r²SCAN gives Hf3Ru4Sb (space group R-3m, no. 166) a D(EF) with spin-orbit interaction of 0.48 per eV per atom. r²SCAN predicts that Ir4Ta3Ti (space group P4/mmm, no. 123) has a D(EF) with spin-orbit interaction of 0.67 per eV per atom and a cohesive energy Ec including the spin-orbit interaction of 7.32 eV/atom. r²SCAN gives Pt3Au2Ga8 (space group Cmmm) a D(EF) with spin-orbit interaction of 0.31 per eV per atom. r²SCAN gives Ba4Pt (space group Pm-3m, no. 221) a D(EF) with spin-orbit interaction of 0.87 per eV per atom. r²SCAN predicts that AuGeLi2 (space group F-43m, no. 216) has a D(EF) with spin-orbit interaction of 0.25 per eV per atom. r²SCAN predicts that Ta3Ni4 (space group I4/mmm) has a D(EF) with spin-orbit interaction of 0.46 per eV per atom and a cohesive energy Ec including the spin-orbit interaction of 6.11 eV/atom. r²SCAN gives Mg8NiPt2 (space group Immm, no. 71) a D(EF) with spin-orbit interaction of 0.32 per eV per atom and a cohesive energy Ec including the spin-orbit interaction of 3.00 eV/atom. r²SCAN gives Al2HfZr2 (space group P4/mbm, no. 127) a D(EF) with spin-orbit interaction of 0.97 per eV per atom and a cohesive energy Ec including the spin-orbit interaction of 5.30 eV/atom. r²SCAN predicts that WCo4Ni15 (space group P4/mmm) has a D(EF) with spin-orbit interaction of 1.08 per eV per atom and a cohesive energy Ec including the spin-orbit interaction of 4.71 eV/atom. r²SCAN predicts that Ba2InPd4Sn3 (space group P-4m2, no. 115) has a D(EF) with spin-orbit interaction of 0.66 per eV per atom. r²SCAN gives PdPtSe2 (space group P-4m2, no. 115) a D(EF) with spin-orbit interaction of 0.15 per eV per atom. r²SCAN gives PaS3Y (space group Pnma, no. 62) a D(EF) with spin-orbit interaction of 0.31 per eV per atom. r²SCAN gives N6TaTi2Zr3 (space group C2/m, no. 12) a D(EF) with spin-orbit interaction of 0.40 per eV per atom and a cohesive energy Ec including the spin-orbit interaction of 6.96 eV/atom. r²SCAN predicts that ZrAuAl (space group P-6m2) has a D(EF) with spin-orbit interaction of 0.49 per eV per atom. r²SCAN predicts that Bi3Ni2 (space group R-3c, no. 167) has a D(EF) with spin-orbit interaction of 0.54 per eV per atom. r²SCAN predicts that Hf5PtZn4 (space group P4/mmm, no. 123) has a D(EF) with spin-orbit interaction of 0.47 per eV per atom and a cohesive energy Ec including the spin-orbit interaction of 4.50 eV/atom. r²SCAN gives Ag3Al2Au3 (space group P-62m, no. 189) a D(EF) with spin-orbit interaction of 0.24 per eV per atom. r²SCAN gives FePt2 (space group P-62m, no. 189) a D(EF) with spin-orbit interaction of 0.59 per eV per atom and a cohesive energy Ec including the spin-orbit interaction of 5.21 eV/atom. r²SCAN+rVV10 predicts that ScTe2Y (space group P-3m1, no. 164) has a D(EF) with spin-orbit interaction of 0.64 per eV per atom. r²SCAN gives Al2Au8Zn3 (space group Cmmm, no. 65) a D(EF) with spin-orbit interaction of 0.31 per eV per atom. r²SCAN predicts that YMgIr (space group Pnma) has a D(EF) with spin-orbit interaction of 0.43 per eV per atom and a cohesive energy Ec including the spin-orbit interaction of 4.75 eV/atom. r²SCAN predicts that AlAu3Pd (space group C2/m, no. 12) has a D(EF) with spin-orbit interaction of 0.28 per eV per atom. r²SCAN gives Au3MnZn (space group P21/m, no. 11) a D(EF) with spin-orbit interaction of 0.27 per eV per atom. r²SCAN+rVV10 gives CuMnTe4 (space group P2/m) a D(EF) with spin-orbit interaction of 0.45 per eV per atom.